{"compound": "cubic Pt3Al", "system": "biaxial ε_∥ = -1.2%, (001) plane", "method": "MEAM (force field)", "energy relative to the unstrained cell [meV/atom]": 3.797, "mean in-plane stress, positive in tension [GPa]": -3.609}
{"compound": "trigonal Co1 Cs2 F1 S2", "space_group": "P-3m1", "system": "+2.25% uniaxial deformation along [0001]", "method": "DFT-r2SCAN", "energy relative to the unstrained cell [meV/atom]": 3.206, "uniaxial stress, positive in tension [GPa]": 2.073}
{"compound": "Ba5In", "space_group": "P4/mmm", "system": "-2.4% biaxial strain in the (100) plane", "method": "MACE-MPA-0 (machine-learned potential)", "energy relative to the unstrained cell [meV/atom]": 4.572, "mean in-plane stress, positive in tension [GPa]": -0.556}
{"compound": "trigonal Hf2 Se3 Ta1 Te3", "space_group": "P3m1", "system": "-4.5% equibiaxial strain in (0001), other strain components zero", "method": "HSE06+D3(BJ)", "energy relative to the unstrained cell [meV/atom]": 46.72, "mean in-plane stress, positive in tension [GPa]": -7.234}
{"compound": "alpha-V2O5", "system": "shear strain of +1.5% between the [010] and [100] directions", "method": "DFT-r2SCAN", "energy relative to the unstrained cell [meV/atom]": 0.415, "shear stress [GPa]": 0.697}
{"compound": "NiPt2Au9", "space_group": "C2/m", "system": "+3% biaxial strain in the (001) plane, other dimensions held", "method": "PET-OMat-S (machine-learned potential)", "energy relative to the unstrained cell [meV/atom]": 27.65, "mean in-plane stress, positive in tension [GPa]": 7.884}
{"compound": "Si2S3O", "space_group": "C2", "system": "+2% biaxial strain in the (010) plane", "method": "DFT-PBEsol", "energy relative to the unstrained cell [meV/atom]": 4.024, "mean in-plane stress, positive in tension [GPa]": 1.549}
{"compound": "rhombohedral Ca1 Hg1 I2", "space_group": "R-3m", "system": "biaxial ε_∥ = +1.5%, (11-20) plane", "method": "DFT-PBEsol", "energy relative to the unstrained cell [meV/atom]": 0.926, "mean in-plane stress, positive in tension [GPa]": 0.239}
{"compound": "monoclinic Al2 Se5", "space_group": "C2/m", "system": "-3% uniaxial deformation along [010]", "method": "DFT (LDA)", "energy relative to the unstrained cell [meV/atom]": 6.675, "uniaxial stress, positive in tension [GPa]": -3.065}
{"compound": "epsilon1-Cu3Ge", "space_group": "Pmmn", "system": "-1% uniaxial deformation along [001]", "method": "MACE-MPA-0 (machine-learned potential)", "energy relative to the unstrained cell [meV/atom]": 0.446, "uniaxial stress, positive in tension [GPa]": -1.130}
{"compound": "akimotoite (MgSiO3)", "system": "-0.75% uniaxial deformation along [1-100]", "method": "rigid-ion Morse (force field)", "energy relative to the unstrained cell [meV/atom]": 0.355, "uniaxial stress, positive in tension [GPa]": -1.854}
{"compound": "AlBP2", "space_group": "P-4m2", "system": "-0.5% uniaxial strain along [110]", "method": "r2SCAN+D3(BJ)", "energy relative to the unstrained cell [meV/atom]": 0.184, "uniaxial stress, positive in tension [GPa]": -0.707}
{"compound": "trigonal Ca1 P2 Zn2", "space_group": "P-3m1", "system": "biaxial ε_∥ = +3%, (0001) plane", "method": "DFT-PBEsol", "energy relative to the unstrained cell [meV/atom]": 16.82, "mean in-plane stress, positive in tension [GPa]": 4.706}
{"compound": "monoclinic S3 Se1 Te2 Zr3", "space_group": "Cm", "system": "biaxial ε_∥ = -1.5%, (001) plane", "method": "rVV10", "energy relative to the unstrained cell [meV/atom]": 4.890, "mean in-plane stress, positive in tension [GPa]": -1.982}
{"compound": "triclinic Cu1 O6 Sc3", "space_group": "P-1", "system": "biaxial ε_∥ = -1.5%, (010) plane", "method": "DFT-r2SCAN", "energy relative to the unstrained cell [meV/atom]": 5.572, "mean in-plane stress, positive in tension [GPa]": -5.629}
{"compound": "trigonal Ga1 Ge1 O3", "space_group": "P-31m", "system": "[11-20] axis strained by -3.6%, remaining dimensions unchanged", "method": "DFT-PBEsol", "energy relative to the unstrained cell [meV/atom]": 14.03, "uniaxial stress, positive in tension [GPa]": -10.19}
{"compound": "rhombohedral ordered MgHf0.5Ti0.5O3", "space_group": "R3", "system": "-0.75% uniaxial deformation along [0001]", "method": "DFT-r2SCAN", "energy relative to the unstrained cell [meV/atom]": 0.460, "uniaxial stress, positive in tension [GPa]": -1.822}
{"compound": "trigonal Hf1 Se6 Sn1 Zr1", "space_group": "P312", "system": "-1.5% equibiaxial strain in (0001), other strain components zero", "method": "rVV10", "energy relative to the unstrained cell [meV/atom]": 4.648, "mean in-plane stress, positive in tension [GPa]": -1.934}
{"compound": "monoclinic ordered Ga0.5Al0.5BN2", "space_group": "Cm", "system": "-2.4% equibiaxial strain in (100), other strain components zero", "method": "SevenNet-l3i5 (machine-learned potential)", "energy relative to the unstrained cell [meV/atom]": 19.83, "mean in-plane stress, positive in tension [GPa]": -16.54}
{"compound": "rhombohedral ordered Sn0.6Ge0.2Si0.2", "space_group": "R3m", "system": "shear strain of +5.4% between the [1-100] and [0001] directions", "method": "DFT-HSE06", "energy relative to the unstrained cell [meV/atom]": 8.454, "shear stress [GPa]": 1.729}
{"compound": "chalcostibite CuSbS2", "space_group": "Pnma", "system": "+0.5% uniaxial deformation along [001]", "method": "PET-OMat-S (machine-learned potential)", "energy relative to the unstrained cell [meV/atom]": 0.071, "uniaxial stress, positive in tension [GPa]": 0.227}
{"compound": "rhombohedral Fr1 I2 K1", "space_group": "R-3m", "system": "+3% equibiaxial strain in (0001), other strain components zero", "method": "DFT-PBEsol", "energy relative to the unstrained cell [meV/atom]": 5.965, "mean in-plane stress, positive in tension [GPa]": 0.589}
{"compound": "BaBi2Al2O7", "space_group": "R32", "system": "+1.5% biaxial strain in the (0001) plane, other dimensions held", "method": "AM05", "energy relative to the unstrained cell [meV/atom]": 3.506, "mean in-plane stress, positive in tension [GPa]": 1.995}
{"compound": "monoclinic Lu1 O4 Ta1", "space_group": "P2/c", "system": "+2.4% uniaxial deformation along [010]", "method": "DFT-PBEsol", "energy relative to the unstrained cell [meV/atom]": 1.969, "uniaxial stress, positive in tension [GPa]": 1.949}
{"compound": "monoclinic O3 Pd1 Te1", "space_group": "P21/m", "system": "biaxial ε_∥ = -0.5%, (001) plane", "method": "r2SCAN+rVV10", "energy relative to the unstrained cell [meV/atom]": 0.126, "mean in-plane stress, positive in tension [GPa]": -0.257}
{"compound": "B20 RuSi", "system": "biaxial ε_∥ = -3%, (111) plane", "method": "DFT (LDA)", "energy relative to the unstrained cell [meV/atom]": 37.28, "mean in-plane stress, positive in tension [GPa]": -15.67}
{"compound": "NaCl-type CdS", "system": "[001] axis strained by +4.5%, remaining dimensions unchanged", "method": "mBEEF", "energy relative to the unstrained cell [meV/atom]": 11.71, "uniaxial stress, positive in tension [GPa]": 4.047}
{"compound": "tetragonal Cu1 Li1 Mg1 S4 Sn1", "space_group": "I-4", "system": "+3% equibiaxial strain in (001), other strain components zero", "method": "DFT-PBEsol", "energy relative to the unstrained cell [meV/atom]": 13.06, "mean in-plane stress, positive in tension [GPa]": 3.128}
{"compound": "Au3In", "space_group": "Pmmn", "system": "+1.5% biaxial strain in the (001) plane, other dimensions held", "method": "DFT-r2SCAN", "remark": "doubtful", "energy relative to the unstrained cell [meV/atom]": 7.156}
{"compound": "orthorhombic In2 S3", "space_group": "Imm2", "system": "-1% uniaxial deformation along [100]", "method": "SevenNet-l3i5 (machine-learned potential)", "energy relative to the unstrained cell [meV/atom]": 0.467, "uniaxial stress, positive in tension [GPa]": -0.540}
{"compound": "AcZn2VN4", "space_group": "I-42m", "system": "-2% uniaxial strain along [001]", "method": "MACE-MPA-0+D3(BJ) (machine-learned potential)", "energy relative to the unstrained cell [meV/atom]": 1.646, "uniaxial stress, positive in tension [GPa]": -2.014}
{"compound": "VFeSb", "space_group": "F-43m", "system": "+0.5% uniaxial strain along [001]", "method": "WC", "energy relative to the unstrained cell [meV/atom]": 0.257, "uniaxial stress, positive in tension [GPa]": 1.154}